Within transition-state theory on optB88-vdW//r²SCAN+rVV10, the reaction O-H* + HfCl4 → O-HfCl3* + HCl on a-InGaZnO4 (6.9 OH/nm²) (lateral cell area 1.16 nm², under 10 Pa of gas) (remark: not checked against measurements; one patch of a glass that a learned potential made; the slab has a lower form) is found to have a Arrhenius activation energy of desorption of the gaseous product (250 °C) of 0.42 eV and a log10 of the rate constant of desorption of the gaseous product in s⁻¹ (250 °C) of 11.1.

Within binary-encounter-Bethe (BEB) theory on Hartree-Fock orbitals with an ωB97M-V threshold, gaseous IrH(PF3)2 (name: hydridobis(trifluorophosphine)iridium) (remark: not checked against measurements; Hartree-Fock's electronic state may differ from DFT's) is found to have an electron-impact ionization rate coefficient (Maxwellian electrons, kT = 2 eV) of 4.6e-16 m³/s, an electron-impact ionization rate coefficient (Maxwellian electrons, kT = 3 eV) of 3.1e-15 m³/s, an electron-impact ionization rate coefficient (Maxwellian electrons, kT = 5 eV) of 1.8e-14 m³/s and an electron-impact ionization rate coefficient (Maxwellian electrons, kT = 10 eV) of 9.4e-14 m³/s.

Within r²SCAN+rVV10, MeSH adsorbed on amorphous SiO2 with 4.1 OH per nm² (molecular adsorption, coverage 0.69 nm⁻²) (remark: one small patch, and a learned potential made the glass; the surface is metastable, as it has a lower form) is found to have a shortest hydrogen bond (O-H···S, from the surface's H to the acceptor) of 2.37 Å, a largest change in S-C bond length on adsorption of 0.004 Å, a largest change in S-H bond length on adsorption of 0.001 Å and a largest change in C-H bond length on adsorption of 0.000 Å.

The reaction HfCl4 → HfCl3* + Cl* at a full inhibitor layer of 1,2-ethanedithiol (bound by ethanedithiol → C2H4* + 2 S* + H2; 2.0 per nm²) on bare W(110) (1.48 nm² cell) was studied in optB88-vdW//r²SCAN+rVV10 (remark: not checked against measurements; an unconfirmed saddle; the inhibitors move aside, over an unknown barrier), where its transition-state energy (relative to the separated reactants) equals -0.83 eV, its activation barrier (from the adsorbed state) equals 0.22 eV and its shift of the transition-state energy by the inhibitor (inhibited less uninhibited surface, each at its best site) equals 1.62 eV.